Calculations on Li2S2O6·2H2O in Pnma with r²SCAN+rVV10 yield a 1s orbital population per H atom (occupied states) of 0.4, a hydrogen 1s band centre (filled states only, valence band top at zero) of -6.23 eV, a 3p orbital population per S atom (occupied states) of 1.8, a sulfur 3p band centre (filled states only, valence band top at zero) of -6.26 eV, a 2p orbital population per O atom (occupied states) of 4.9 and an oxygen 2p band centre (filled states only, valence band top at zero) of -2.81 eV. With DFT-r2SCAN, we obtain for Pd3Sc2Si5 in Ibam, No. 72 a 3d orbital population per Sc atom (occupied states) of 1.9, a DOS-weighted average of E − EF over occupied Sc 3d states of -2.31 eV, a 4d orbital population per Pd atom (occupied states) of 9.2, a DOS-weighted average of E − EF over occupied Pd 4d states of -4.99 eV, a 3p orbital population per Si atom (occupied states) of 2.9 and a DOS-weighted average of E − EF over occupied Si 3p states of -4.41 eV. Calculations on VAg2BaSe3S in P1, No. 1 with r²SCAN+rVV10 yield a 4p orbital population per Se atom (occupied states) of 4.9, a DOS-weighted average of E − EF over occupied Se 4p states of -3.08 eV, a 3p orbital population per S atom (occupied states) of 4.9 and a DOS-weighted average of E − EF over occupied S 3p states of -3.52 eV. Calculations on PtO5P in C2/c, No. 15 with DFT-r2SCAN yield a 5d orbital population per Pt atom (occupied states) of 7.3, a DOS-weighted average of E − EF over occupied Pt 5d states of -4.51 eV, a 3p orbital population per P atom (occupied states) of 1.1, a DOS-weighted average of E − EF over occupied P 3p states of -5.79 eV, a 2p orbital population per O atom (occupied states) of 4.9 and a DOS-weighted average of E − EF over occupied O 2p states of -3.55 eV. Calculations on AgPt2Sr2 in C2/c, No. 15 with DFT-r2SCAN yield a 5d orbital population per Pt atom (occupied states) of 9.4, a DOS-weighted average of E − EF over occupied Pt 5d states of -2.71 eV, a 4d orbital population per Ag atom (occupied states) of 9.9 and a DOS-weighted average of E − EF over occupied Ag 4d states of -4.82 eV. With r²SCAN+U, we obtain for CoBiTeO6 in P-31c, No. 163 a 6s orbital population per Bi atom (occupied states) of 1.8, a bismuth 6s band centre (filled states only, valence band top at zero) of -8.17 eV, a 6p orbital population per Bi atom (occupied states) of 1.2, a bismuth 6p band centre (filled states only, valence band top at zero) of -4.39 eV, a 3d orbital population per Co atom (occupied states) of 7.1 and a cobalt 3d band centre (filled states only, valence band top at zero) of -2.22 eV. With r²SCAN+rVV10, we obtain for C12H8Cl2N4Ni in P21/c, No. 14 a 3d orbital population per Ni atom (occupied states) of 8.3, a nickel 3d band centre (filled states only, valence band top at zero) of -1.72 eV, a 2p orbital population per C atom (occupied states) of 2.6, a carbon 2p band centre (filled states only, valence band top at zero) of -5.34 eV, a 2p orbital population per N atom (occupied states) of 3.5 and a nitrogen 2p band centre (filled states only, valence band top at zero) of -4.26 eV. With r²SCAN+rVV10, we obtain for ZnO2F2 in P2/c, No. 13 a 3d orbital population per Zn atom (occupied states) of 10, a zinc 3d band centre (filled states only, valence band top at zero) of -4.52 eV, a 2p orbital population per O atom (occupied states) of 3.7, an oxygen 2p band centre (filled states only, valence band top at zero) of -4.63 eV, a 2p orbital population per F atom (occupied states) of 5.8 and a fluorine 2p band centre (filled states only, valence band top at zero) of -4.25 eV.